DFT results

compound & symmetry & case & method & remark & result \\
\hline
amorphous MgSiO3 & - & reaction Si-O + H2 → Si-H + H-O of one molecule with one Si-O bond, at one 1.56 Å bond picked for a low transition state, with the attacked Si bonded to 4 O, and the leaving O to 1 Si and 1 Mg at an angle of 144° to the bond, in the product & r2SCAN+rVV10 & a learned potential made the glass; the attacked bond doesn't fully break & net Bader charge of the silicon atom under attack 3.17 e; AIM charge on the departing oxygen atom -1.46 e; Bader charge q of the attacking H from the incoming molecule -0.70 e; Bader charge on the transferred H atom 0.63 e \\
surface step TiBr$_4$* + Al* → TiBr$_3$* + AlBr* on the Al-terminated Al$_3$Ti(110) surface carrying 17.1 preadsorbed Al per nm² & - & slab area 1.4 × 10⁻¹⁴ cm² per cell & optB88-vdW//rev-vdW-DF2 & the same calculation in rev-vdW-DF2 missed its lab check on clean surfaces' barriers; the surface itself rearranges; the layer rearranges into a higher form than its reference, and a lower one may exist; the path may rise further; only an estimate, as no saddle converged & reaction barrier referenced to the separately adsorbed reactants 0.34 eV \\
a free-standing (101) film of 6 cation layers cut from polar orthorhombic (Pmn21) HfO2 & - & indexed on a 3.4 × 5.1 × 3.8 Å cell, with 2 H2O taken up on each face per 26 Å² cell, faces named by its polarization as cut & LDA on r2SCAN+rVV10 geometries & not checked against measurements & energy of the uncleaved crystal above the bulk monoclinic phase (space group P21/c) 101.0 meV per cation \\
aqueous cleavage of the Si-O bond of Si(OH)F2-OH by two HF & - & associative reaction path, 1 M etchant as a preformed complex, 3 added explicit waters & PBE0-D3(BJ)/SMD//B3LYP-D4 & this method missed its lab check; the change with temperature is unreliable & log10(k$_{Eyring}$/s⁻¹) per bond at 80 °C with 1 mol/L pre-associated etchant 4.9 \\
cubic Y2O3 & Ia-3 & Si on Y's site next to a vacancy of O, charge +3, C1 symmetry & RPBE at r2SCAN's lattice & - & average distance between the defect Si atom and 4 neighboring O atoms 1.692 Å \\
bare, unpassivated (110) GaAs & - & surface Ga atom (bonded to 3 As, and to N of the adsorbate; 0.4 Å below the adsorbate-free surface's top heavy atom) beside intact adsorbed NH3, 0.74 nm⁻² coverage & HSE06 ΔSCF on r2SCAN+rVV10 geometries & its lab check passed, but had no case like this & ΔBE(Ga 2p3/2) vs. the substrate peak 0.08 eV \\
a Ga vacancy near the interface of HfO2 on GaN(0001) & - & 6.1 Å into the GaN from interface 1, the Ga face, (0001), of GaN against HfO2, at a site bonded to 4 N & TASK & one site in one model; the same calculation in HSE06 missed its lab check & (0/-1) charge transition level above the VBM of GaN 0.86 eV \\
Rh(100) + 7.0 Br/nm² (adsorbed on the bare surface) & - & reaction HBr(g) → Br(surface) + 1/2 H2(g), periodic surface cell, 1.15 nm² in area & RPBE//r2SCAN+rVV10 & r2SCAN+rVV10 missed its lab check; its electronic state is in doubt; r2SCAN+rVV10's magnetism here may be an artefact & mean ΔE$_{rxn}$ from zero up to this coverage -0.97 eV \\